compound & symmetry & system & method & work function [eV] \\
\hline
Co3W & Pmmn & (010)-oriented surface, top layer a half layer of Co, then WCo & r2SCAN & 4.51 \\
Gd2Zn6Ge3 & P-62m & (11-21) surface, ending in Zn over Ge & r2SCAN & 4.43 \\
Zr3Ru4In & R-3m & (10-11) surface, ending in In over Ru & r2SCAN & 4.06 \\
Ni3P & Cmcm & (001) surface, ending in Ni over NiP & r2SCAN & 4.06 \\
Al4GaAu3Ca2 & P-4m2 & (001)-oriented surface, top layer Ca, then Au & r2SCAN & 2.49 \\
GaPdSc & Pnma & (100)-oriented surface, top layer a half layer of Sc, then Sc & r2SCAN & 2.74 \\
Pb2Pd & I4/mcm & (110)-oriented surface, top layer a half layer of Pb, then Pb & r2SCAN & 3.93 \\
Pt2YB & P6222 & (10-10)-oriented surface, top layer a half layer of YB, then 2 Pt & r2SCAN & 4.07 \\
La6P2Te3S & C2/m & (001)-oriented surface, top layer La, then Te, La, P, La, Te, La and P & r2SCAN+rVV10 & 3.11 \\
FeSi-type SnRh & - & (100)-oriented surface, top layer SnRh, then Sn & r2SCAN & 4.44 \\
Mg2Rh3Sb2 & R3m & (0001) surface, ending in Sb over Rh & r2SCAN & 4.76 \\
Au2RhSc & P4/mmm & (001)-oriented surface, top layer a half layer of Au, then ScRh & r2SCAN & 4.49 \\
C15 Co2Hf & Fd-3m & (111)-oriented surface, top layer a half layer of Hf, then Co & r2SCAN & 4.18 \\
Ir5Co4 & Immm & (011)-oriented surface, top layer CoIr2, then Co2Ir & r2SCAN & 5.21 \\
Pt2PbO4 & P-1 & (100)-oriented surface, top layer O, then PbO & r2SCAN & 5.06 \\
Co2HoSi2 & I4/mmm & (001)-oriented surface, top layer a half layer of Ho, then Si & r2SCAN & 2.80 \\
Al2Ni6Tm3 & Im-3m & (211)-oriented surface, top layer Ni6Al2, then 2 Tm & r2SCAN & 4.13 \\
BiY2Sb & R-3m & (10-14)-oriented surface, top layer BiY2Sb, then BiY2Sb & r2SCAN+rVV10 & 4.06 \\
MgCu6O8 & Fm-3m & (111)-oriented surface, top layer O, then 3 Cu & r2SCAN & 4.75 \\
SnCu4Mg & F-43m & (111)-oriented surface, top layer 3 Cu, then Mg & r2SCAN & 4.88 \\
In3Gd5O & I4/mcm & (001)-oriented surface, top layer 2 Gd, then InO & r2SCAN & 2.98 \\
GaCuRh2 & Fm-3m & (111)-oriented surface, top layer a half layer of Rh, then Ga & r2SCAN & 4.62 \\
AgPdSc2 & P4/mmm & (100)-oriented surface, top layer a half layer of Sc, then PdAg & r2SCAN & 3.10 \\
CuLaSb2 & P4/nmm & (101)-oriented surface, top layer Sb, then CuSb & r2SCAN+rVV10 & 4.35 \\